Calculated properties

| formula | symmetry | system | method | distance from Re to its nearest atom (at the core) [Å] | Löwdin charge of Re (at the core) [e] | distance of its best site from the core's centre [Å] | excess Voronoi volume of its best site in the clean core [%] |
|---|---|---|---|---|---|---|---|
| Mo | Im-3m | Re on Mo's site at the ⟨100⟩ edge dislocation, Burgers vector ⟨100⟩, line along ⟨011⟩, glide plane (011), one defect per 8.9 Å of line | PBEsol | 2.51 | 0.13 | 1.6 | -6.2 |